Simulation summary

a shorted capacitor of wurtzite AlN (0001) between WSi2(110) electrodes, 8 cation planes thick, tetragonal WSi2 strained to fit the film, abrupt single-domain model, polarized from bottom to top, with one N vacancy in the outermost layer at the top interface, one per 75 Å², neutral cell by r2SCAN+rVV10 (remark: not checked against measurements; an electrode reconstructed) => distance from the emptied site to the nearest Al (after relaxation) 1.75 Å